Calculations on a neutral Br vacancy in HgC4N2H4Br2 (space group C2/m) (26-atom cell) with PBEsol+SOC yield a net spin magnetisation per cell of 0.999 μB, a largest local magnetic moment (spin contribution) of 0.330 μB and a maximum absolute m_orb over all atomic sites of 0.003 μB.